Computed values

ilmenite-type ZnGeO₃ in R-3, #148, under +2.25% shear between [0001] and [1-100] by DFT (LDA) (remark: doubtful) → hole effective mass (harmonic mean over directions) 2.396 m_e
C₄H₈N₁₀O₈ in P-1, #2, under 3 GPa pressure by r2SCAN+D3(BJ) → hole effective mass (harmonic mean over directions) 3.729 m_e
Bi1 I6 K1 Mg1 in P312, #149, under 3 GPa pressure by TASK → hole effective mass (harmonic mean over directions) 1.797 m_e
Al1 Fe1 H6 Na1 in P312, #149, +0.75% equibiaxial strain in (0001) by TASK (remark: doubtful) → hole effective mass (harmonic mean over directions) 7.042 m_e